r2SCAN meta-GGA predicts that hexagonal Al4SiC4 has a ΔE vs. competing phases of 149 meV/atom and an energy of cohesion of 5.59 eV atom⁻¹.
r2SCAN meta-GGA predicts that the (103) face of PtGe15Te8Se8 (space group P1) (remark: may be polar) has a surface energy σ of 0.20 J/m².
the study of a defect (r2SCAN, against HSE06's band edges) predicts that a Co_i center in ZrSi2O6 (space group C2/c) has a ΔHf of the defect at EF = E_VBM + Eg/2 in its most favorable growth limit of 1.46 eV and a formation energy of the interstitial with the Fermi level at midgap, referenced to the pure element of 1.46 eV.
r2SCAN meta-GGA predicts that the (221) face of beta-Mn-type W3Al2C has a surface energy σ of 2.21 J/m².